{"compound": "P63/mmc SrIn2P2(10-10) on Cmcm BaCu4S3(011)", "method": "r2SCAN+rVV10 with HSE06 band edges", "valence offset (film less substrate) [eV]": 1.10, "conduction offset (film less substrate) [eV]": 1.23}